BiAl2SbP2TeS8 (P1) was studied in HSE06 with spin-orbit coupling, where its band gap with spin-orbit coupling in HSE06 equals 0.27 eV, its spin splitting at the valence edge in HSE06 equals 44 meV, its linear coefficient of the valence edge's spin splitting in HSE06 equals 0.47 eV Å, its share of Rashba's pattern in the valence edge's spins in HSE06 equals 20 %, its share of the valence edge's spins on one axis in HSE06 equals 77 % and its overall share of the valence edge's spins on one axis in HSE06 equals 77 %.
PbSnC4N2H16I6 (No. 1) was studied in HSE06 with spin-orbit coupling, where its band gap with spin-orbit coupling in HSE06 equals 1.08 eV, its spin splitting at the valence edge in HSE06 equals 29 meV, its linear coefficient of the valence edge's spin splitting in HSE06 equals 0.79 eV Å, its share of Rashba's pattern in the valence edge's spins in HSE06 equals 80 %, its share of the valence edge's spins on one axis in HSE06 equals 75 % and its overall share of the valence edge's spins on one axis in HSE06 equals 75 %.